Calculated properties

LiBi2VO6 (Cc), start: HSE06; G0W0 from HSE06 (with r2SCAN's spin-orbit coupling added); min. E_g^dir (G0W0+SOC, HSE06 start) 4.05 eV; E_g^dir − E_g (HSE06+G0W0, with SOC) 0.03 eV